## substrate-free HfO$_{2}$ film with a thickness of 5 cation layers, cut parallel to the (111) plane of the polar Pca21 crystal, c as the polar axis, 2 O removed from each side per 45 Å² cell, 2 F added for every O removed
r2SCAN+rVV10 results
remark: not checked against measurements; it may have no barrier to the lower form; only metastable
mean metal–ligand bond distance ⟨d⟩ in metal layer 1 numbered from the positive polar face: 2.088 Å
mean metal–ligand bond distance ⟨d⟩ in metal layer 2 numbered from the positive polar face: 2.119 Å
mean metal–ligand bond distance ⟨d⟩ in metal layer 3 numbered from the positive polar face: 2.121 Å
mean metal–ligand bond distance ⟨d⟩ in metal layer 4 numbered from the positive polar face: 2.120 Å
mean metal–ligand bond distance ⟨d⟩ in metal layer 5 numbered from the positive polar face: 2.087 Å

## antipolar Pbca ZrO$_{2}$ (100) slab in vacuum (6 cation layers), 10.1 × 5.3 × 5.1 Å cell setting, +1.5% equibiaxial strain, adsorbate-free
r2SCAN+rVV10 results
remark: not checked against measurements
layer-averaged bond length for cation layer 1 (layer 1 outermost, both faces averaged): 2.088 Å
layer-averaged bond length for cation layer 2 (layer 1 outermost, both faces averaged): 2.158 Å
layer-averaged bond length for cation layer 3 (layer 1 outermost, both faces averaged): 2.164 Å

## a free-standing (001) film of 6 cation layers cut from polar orthorhombic (Pca21) Hf0.5Zr0.5O2, polar axis c, Hf and Zr in alternate planes, with 2 × (F⁻ added on the positive face and O replaced by F on the negative face) per 26 Å² cell, faces named by its polarization as cut
r2SCAN+rVV10 results
remark: not checked against measurements; the film left that phase as it relaxed, and what it became depends on the search
mean metal–ligand bond distance ⟨d⟩ in metal layer 1 numbered from the positive polar face: 2.084 Å
mean metal–ligand bond distance ⟨d⟩ in metal layer 2 numbered from the positive polar face: 2.133 Å
mean metal–ligand bond distance ⟨d⟩ in metal layer 3 numbered from the positive polar face: 2.133 Å
mean metal–ligand bond distance ⟨d⟩ in metal layer 4 numbered from the positive polar face: 2.133 Å
mean metal–ligand bond distance ⟨d⟩ in metal layer 5 numbered from the positive polar face: 2.133 Å
mean metal–ligand bond distance ⟨d⟩ in metal layer 6 numbered from the positive polar face: 2.084 Å